r2SCAN+rVV10 run on clean, dimerized Si0.5Ge0.5(100) with p(2x2) dimer buckling, C atom (in C4H10AlO; bonded to H, O and 2 C) of reacted AlMe2(OiPr) (split into C4H10AlO (on Ge and Si) and CH3 (on Si)), coverage 0.82 per nm² (remark: one random arrangement of the alloy; other products may be lower) finished: r(C-H) = 1.10 Å, r(C-O) = 1.48 Å, length of the C–C bond = 1.51 Å, vertical distance above the highest heavy atom of the adsorbate-free surface = 2.1 Å
r2SCAN+rVV10 run on (101) face of alpha-cristobalite SiO2 carrying 4.9 hydroxyls per square nanometre as single silanols, C atom (in a molecule with no bond to the surface; bonded to 3 H and C; one of 3 alike) of intact adsorbed tBuNHNH2, coverage 0.61 per nm² finished: r(C-H) = 1.09 Å, length of the C–C bond = 1.53 Å, vertical distance above the highest heavy atom of the adsorbate-free surface = 3.5 Å